Computed values

formula	system	theory	remark	result
Au on Si's site near the interface of pseudomorphic Si0.75Ge0.25 on Si(001)	2.0 Å into the Si from interface 1, at a site bonded to 4 Si	DFT (r2SCAN)	one site in one model; one charge is only metastable	trap energy ET − EV for the +2/+1 transition, with respect to the Si₀.₇₅Ge₀.₂₅ valence band -0.33 eV; trap energy ET − EV for the +1/0 transition, with respect to the Si₀.₇₅Ge₀.₂₅ valence band -0.05 eV; trap energy ET − EV for the -1/-2 transition, with respect to the Si₀.₇₅Ge₀.₂₅ valence band 0.67 eV
interstitial H near the interface of SiO2 on Si0.75Ge0.25(110) strained to Si	0.2 Å into the Si0.75Ge0.25 from interface 1, bonded to 1 Si at charge +1, bonded to 1 Si at charge -1	DFT (r2SCAN)	one site in one model; one charge is only metastable; its rebonding leaves an atom further out short of a bond; the same calculation in HSE06 missed its lab check	trap energy ET − EV for the +1/0 transition, with respect to the Si₀.₇₅Ge₀.₂₅ valence band 0.74 eV